First-principles data

ordered Sn0.4Si0.2Ge0.4 (R3m) (at a pressure of 4 GPa) was studied in LDA, where its density of states within about 0.2 eV of the Fermi level equals 0.108 states/eV per atom.